bare Cu(111), reaction Hf(NMe2)4 → C8H23HfN4* + H* (by C-H scission; Hf(NMe2)4 = tetrakis(dimethylamido)hafnium) at a full inhibitor layer of butyltrihydroxysilane (bound by Si(nBu)(OH)3 → SiC4H11O3* + ½ H2; 5.4 per nm²), 1.48 nm² cell / optB88-vdW//r²SCAN+rVV10 (remark: not checked against measurements; a surface atom is drawn up, over an unknown barrier; from a constrained structure, not a true saddle; the reference layer relaxed to a lower form) / E$_{TS}$ relative to the separated reactants: 2.13 eV / transition-state energy relative to the adsorbed state: 2.85 eV
monoclinic HfO$_2$($\bar{1}$11) hydroxylated to 2.3 OH/nm² at terminal sites and 2.3 OH/nm² at bridging sites, reaction O-[C3H9Si]* + Ru(EtCp)2 → O-Ru(EtCp)* + [C3H9Si]EtCp (Ru(EtCp)2 = bis(ethylcyclopentadienyl)ruthenium) at a full inhibitor layer of (dimethylamino)trimethylsilane (bound by SiMe3(NMe2) + H* → SiC3H9* + C2H7N; 3.1 per nm²), less one molecule per cell,, simulation cell cross-section 1.31 nm² / optB88-vdW//r²SCAN+rVV10 (remark: not checked against measurements; from a constrained structure, not a true saddle; the reference layer relaxed to a lower form) / E$_{TS}$ relative to the separated reactants: 3.54 eV / transition-state energy relative to the adsorbed state: 4.37 eV
dried a-SiO$_2$ with strained, exposed Si sites and 1.4 free OH/nm², bis(ethylcyclopentadienyl)ruthenium adsorbed on a full inhibitor layer of aniline (bound by aniline → C6H6N* + H*; 1.4 per nm²), less one molecule per cell,, simulation cell cross-section 1.45 nm² / r²SCAN+rVV10 (remark: crowded by its periodic images; one patch of a glass that a learned potential made; the slab has a lower form) / shortest distance from the molecule's C to the surface's H: 2.11 Å / vertical distance of the precursor's Ru above the undisturbed layer's highest heavy atom: 0.8 Å / net molecular charge in the adsorbed state (Bader partitioning): 0.04 e
TiN (100), bare, reaction ZrCp(NMe2)3 → Zr(C5H5)(NMe2)2* + NMe2* (ZrCp(NMe2)3 = (cyclopentadienyl)tris(dimethylamido)zirconium), lateral cell area 1.16 nm², under 10 Pa of gas / transition-state theory on optB88-vdW//r²SCAN+rVV10 (remark: r2SCAN+rVV10 missed its lab check on sticking probabilities; a higher saddle may lie on the way; a structure isn't fully relaxed; crowded by its periodic images) / activation energy of the reaction from the adsorbed state, from the local Arrhenius slope at 250 °C: 0.80 eV / log k (base 10, k in s⁻¹) for the surface reaction from the adsorbed state at 250 °C: 4.7 / log k$_b$ (base 10, backward reaction, s⁻¹) at 250 °C: -1.2 / log10 of forward reaction events per site per second at 250 °C, disregarding the reverse reaction: 4.0
amorphous Si3N4 with 4.3 NH2 and 4.3 NH per nm², HfCl4 adsorbed on a full inhibitor layer of phenol (bound by phenol → C6H5O* + H*; 1.7 per nm²), 1.16 nm² cell / transition-state theory on r²SCAN+rVV10 (remark: not checked against measurements; one patch of a glass that a learned potential made; the slab has a lower form; with estimated vibrations) / activation energy for molecular desorption from the Arrhenius equation at 250 °C: 1.96 eV / log10 of the desorption prefactor of the molecularly adsorbed species in s⁻¹ at 250 °C: 18.8 / log10(k$_{des}$/s⁻¹) for molecular desorption at 150 °C: -4.6 / log10(k$_{des}$/s⁻¹) for molecular desorption at 250 °C: -0.1 / log10(k$_{des}$/s⁻¹) for molecular desorption at 350 °C: 2.9
bare Ru(0001), bis(cyclopentadienyl)cobalt adsorbed on a full inhibitor layer of (dimethylamino)trimethylsilane (bound by SiMe3(NMe2) → SiC5H14N* + ½ H2; 1.9 per nm²), 1.57 nm² cell, gas at 10 Pa / transition-state theory on r²SCAN+rVV10 (remark: not checked against measurements; with estimated vibrations) / log10 of the equilibrium fractional coverage by the intact molecule at 250 °C, ignoring reactions: -7.2
bare Rh(111), reaction Ru(EtCp)2 → Ru(EtCp)* + EtCp* (Ru(EtCp)2 = bis(ethylcyclopentadienyl)ruthenium) at a full inhibitor layer of aniline (bound by aniline → C6H6N* + ½ H2; 3.0 per nm²), 0.99 nm² cell / optB88-vdW//r²SCAN+rVV10 (remark: not checked against measurements; an unconfirmed saddle; its electronic state is in doubt; r2SCAN+rVV10's magnetism here may be an artefact; the inhibitors move aside, over an unknown barrier) / E$_{TS}$ relative to the separated reactants: 2.52 eV / change in transition-state energy due to the inhibitor (inhibited − uninhibited, most favorable site on each): 4.66 eV
pristine W(110), reaction Hf(NMe2)4 → Hf(NMe2)3* + NMe2* (Hf(NMe2)4 = tetrakis(dimethylamido)hafnium) at a full inhibitor layer of acetone (bound by acetone → C3H5O* + ½ H2; 4.7 per nm²), simulation cell cross-section 1.48 nm² / rev-vdW-DF2//r²SCAN+rVV10 (remark: not checked against measurements; a structure isn't fully relaxed; from a constrained structure, not a true saddle) / E$_{TS}$ relative to the separated reactants: 2.91 eV / transition-state energy relative to the adsorbed state: 3.57 eV / change in transition-state energy due to the inhibitor (inhibited − uninhibited, most favorable site on each): 5.91 eV
bare amorphous Al2O3, reaction HfCl4 → HfCl3* + Cl* at a full inhibitor layer of aniline (bound by aniline → C6H6N* + H*; 2.7 per nm²), less one molecule per cell,, 1.11 nm² cell, gas at 10 Pa / transition-state theory on rev-vdW-DF2//r²SCAN+rVV10 (remark: not checked against measurements; one patch of a glass that a learned potential made; with estimated vibrations) / activation energy of the reaction from the adsorbed state, from the local Arrhenius slope at 250 °C: 1.01 eV / log k (base 10, k in s⁻¹) for the surface reaction from the adsorbed state at 250 °C: 3.4 / log k$_b$ (base 10, backward reaction, s⁻¹) at 250 °C: 4.3 / log10 of forward reaction events per site per second at 250 °C, disregarding the reverse reaction: 3.2
wurtzite CoO(0001) with 5.7 bridging OH per nm² (a model of cobalt's native oxide), carrying the product of O-H* + RuCpEt(CO)2 → O-RuEt(CO)2* + CpH, reaction RuEt(CO)2* + H2 → RuH(CO)2* + C2H6, lateral cell area 1.40 nm², under 10 Pa of gas / transition-state theory on r²SCAN+rVV10 (remark: not checked against measurements) / E$_A$ (Arrhenius) for volatile product desorption at 250 °C: 0.23 eV / log10 of the pre-exponential of the product desorption step in s⁻¹ at 250 °C: 13.8 / lg(k$_{des}$/s⁻¹) for gaseous product desorption, T = 250 °C: 11.6
pristine Ir(111), tricarbonyl(trimethylenemethane)ruthenium adsorbed on a full inhibitor layer of (dimethylamino)trimethylsilane (bound by SiMe3(NMe2) → SiC5H14N* + ½ H2; 1.9 per nm²), less one molecule per cell,, simulation cell cross-section 1.59 nm² / optB88-vdW//r²SCAN+rVV10 (remark: not checked against measurements) / adsorption energy for molecular (undissociated) adsorption, negative if favorable: -1.01 eV
hydroxylated wurtzite ZnO(0001), with 5.6 bridging OH per nm², reaction MoF6 → MoF5* + F*, 1.08 nm² cell / optB88-vdW//r²SCAN+rVV10 (remark: r2SCAN+rVV10 missed its lab check on barriers; includes a rearrangement of the surface; other bonds change too; the polar slab has an unscreened field) / transition-state energy relative to the adsorbed state: 0.19 eV